With harmonic transition-state theory on r²SCAN+rVV10//rev-vdW-DF2, we obtain for SiF$_3$(a) → SiF$_2$(a) + F(a) on the Ir(211) facet (remark: the same calculation in rev-vdW-DF2 missed its lab check on barriers) a log10 of the forward rate constant in s⁻¹ (200 °C) of 2.1, a log10 of the forward rate constant in s⁻¹ (300 °C) of 3.8, a log10 of the forward rate constant in s⁻¹ (400 °C) of 5.1 and a log10 of the backward rate constant in s⁻¹ (300 °C, per site at unit coverages) of 7.1.

With r²SCAN+rVV10//rev-vdW-DF2, we obtain for CH$_2$CC* on CN-precovered Ru(0001), 3.9 CN nm⁻² (in-plane cell area 1.02 nm²) (remark: the same calculation in rev-vdW-DF2 missed its lab check on clean surfaces; the layer rearranges into a higher form than its reference, and a lower one may exist) a formation energy (against CH4(g) and H2(g)) of 3.77 eV and a change in adsorption energy from the clean surface (positive if weaker) of 0.51 eV.

Calculations on the etch step (*O)3SiH + HF(g) → (*O)3SiF + H2(g) (HF replacing H) on single-silanol-terminated (101) surface of α-cristobalite SiO$_2$ with a hydroxyl density of 4.9 nm⁻² (simulation cell of 1.63 nm²) with transition-state theory on rev-vdW-DF2//r²SCAN+rVV10 (remark: r2SCAN+rVV10 missed its lab check on barriers) yield a log10 of the rate of crossing the barrier in s⁻¹ (from the gas at 1 Torr, per free site, 250 °C) of -7.4, a log10 of the rate of crossing the barrier in s⁻¹ (from the gas at 1 Torr, per free site, 600 °C) of -3.2, a log10 of the rate constant of crossing the barrier in s⁻¹ (from the adsorbed state, 25 °C) of -15.4, a log10 of the rate constant of crossing the barrier in s⁻¹ (from the adsorbed state, 250 °C) of -3.4 and a log10 of the rate constant of crossing the barrier in s⁻¹ (from the adsorbed state, 600 °C) of 3.0.

Calculations on V_O + H near the interface of a-Al$_2$O$_3$ on a-InGaZnO$_4$ (d$_{int}$ = 2.4 Å (in a-InGaZnO$_4$, from interface #1)) with HSE06 (remark: one site in one model; a nearby site is lower; a lower state of another sort isn't counted; a lower structure may be missing; the passivant doesn't stay bonded at the defect; its depth differs with its charge; not checked against measurements) yield a binding energy (positive if bound) relative to a free H atom (charge +2 before and after) of 1.30 eV.